Simulation summary

Q: What does r²SCAN+D3(BJ) give for BiSbSeTe2 (C2/m)?
A: The min. optical phonon freq. at Γ (imag. as negative) is 37.58 cm-1.

Task: estimate the DFT (PBEsol) result for RbKMg2As2 (P4mm) (remark: doubtful).
Answer: mean electronic dielectric constant ε_∞ 6.989 and zero-frequency electronic refractive index (directional average) 2.644

Task: estimate the PBEsol+D3(BJ) result for MgZn2SSe2 (I-4m2).
Answer: harmonic mean of the directional hole effective masses 0.346 m0

Q: What does DFT (r2SCAN) give for CsNa2InCl6 (R3)?
A: The min. optical phonon freq. at Γ (imag. as negative) is 28.04 cm-1, the mean electronic dielectric constant ε_∞ is 2.622, the zero-frequency electronic refractive index (directional average) is 1.619 and the signed birefringence (n_ε − n_ω) is -0.011.

Task: estimate the hybrid DFT (HSE06) result for CuScSn (P6_3mc) (same cell size and shape as CuTiSn).
Answer: near-Fermi-level density of states (DOS, window half-width ≈ 0.2 eV) 0.364 states/eV per atom

Q: What does DFT (PBEsol) give for NbVN2 (Imm2) (remark: doubtful)?
A: The electron-phonon coupling constant λ is 0.091 and the electron mean free path at 300 K is 20.35 nm.

Task: estimate the WC result for CaAg2O4 (I4_1/a).
Answer: formation energy from the elements -1.1 eV atom⁻¹

Q: What does DFT-LDA give for Al2AsBi (I-42d)?
A: The V/N is 26 Å³/atom.

Q: What does DFT (r2SCAN) give for Ge3C (P-3m1)?
A: The near-Fermi-level density of states (DOS, window half-width ≈ 0.2 eV) is 0.140 states/eV per atom, the polycrystalline shear modulus in the Voigt-Reuss-Hill approximation is 57.62 GPa, the VRH-averaged elastic modulus E is 144.1 GPa, the elastic stiffness coefficient c11 is 155.6 GPa, the elastic stiffness coefficient c12 is 65.99 GPa and the elastic stiffness coefficient c13 is 44.78 GPa.

Q: What does mTASK give for WPtAl2 (P4/mmm)?
A: The near-Fermi-level density of states (DOS, window half-width ≈ 0.2 eV) is 0.388 states/eV per atom and the ⟨v_F⟩ is 7.757 10⁵ m/s.

Q: What does hybrid DFT (HSE06) give for BaAu2Si (Pmmn)?
A: The calculated E_gap is 0.0 eV.

Q: What does HSEsol give for CaMg2Se3 (Immm) (same cell size and shape as CaMg2S3)?
A: The calculated E_gap is 3.1 eV.

Q: What does r²SCAN-L give for In3As2Sb (P3m1)?
A: The V/N is 31 Å³/atom.

Task: estimate the mBEEF result for CsRbLiGaH6 (P3m1).
Answer: formation energy from the elements -0.2 eV atom⁻¹

Task: estimate the DFT-LDA result for B19 TiAu (Pmma) (+1.5% isotropic strain within the (001) plane).
Answer: total magnetic moment per atom 0.2 μB/atom

Q: What does DFT (PBEsol) give for Mn3PtAs (P-4m2)?
A: The total magnetic moment per atom is 0.0 μB/atom.

Q: What does HSEsol give for TiNbMoSi5 (P4/mmm)?
A: The calculated E_gap is 0.0 eV.

Task: estimate the DFT (r2SCAN) result for Rb2TeBr3Cl3 (Cm).
Answer: crystal density 3.571 g/cm3, mean NN distance 2.822 angstrom, cell parameter a 10.60 angstrom, lattice parameter b 10.59 angstrom, unit cell dimension c 7.518 angstrom and β (conventional cell) 134.7 degrees

Task: estimate the DFT (PBEsol) result for Cd2PCl2 (C2/m).
Answer: electron band mass 0.34 m0

Q: What does HSE06+D3 give for C2HgN2S2 (C2/m) (external pressure of 0.5 GPa)?
A: The calculated smallest direct gap is 3.575 eV.

Task: estimate the DFT-LDA result for Zn5S4Te (I-4m2) (remark: without LO-TO splitting).
Answer: highest optical phonon frequency at Γ 327 cm-1

Q: What does hybrid DFT (HSE06) give for LiTiNO (Pmmn)?
A: The V/N is 9 Å³/atom.

Q: What does DFT (r2SCAN) give for CaLaPt4 (Immm) (remark: without LO-TO splitting)?
A: The highest optical phonon frequency at Γ is 193 cm-1.

Q: What does HSEsol give for ZrVLi (P4/nmm) (at 2.5 GPa)?
A: The near-Fermi-level density of states (DOS, window half-width ≈ 0.2 eV) is 0.593 states/eV per atom.